Compound  Case  Method  Remark  Result
ferroelectric orthorhombic HfO$_2$  hydrogen–strontium complex (H$_{\mathrm{i}}$–Sr$_{\mathrm{Hf}}$), ground-state configuration in each charge state  DD-r2SCAN  not checked against measurements  (-/3-) CTL above the VBM 4.54 eV; pressure coefficient of the (-1/-3) charge transition level with respect to the valence band edge 8 meV/GPa; d(E$_C$ − E$_T$)/dp, -1/-3 level 3 meV/GPa
a-InZnO (In:Zn = 5:1)  In atom (bonded to 4 O; 3.07 Å from the defect) at interstitial H (charge +1; as a hydroxyl; nearest metals In at 2.6 Å, In at 2.7 Å, In at 2.8 Å, In at 2.9 Å and In at 3.1 Å)  r²SCAN  not checked against measurements; a learned potential made the glass; without the cell's charged background, about 0.2 eV higher per unit of positive charge; with the core hole its sign may differ  In 1s binding energy shift in the initial-state approximation, relative to the In mean in the pristine film 0.00 eV; initial-state In 1s core-level shift (CLS) from the same atom's binding energy in the pristine structure 0.04 eV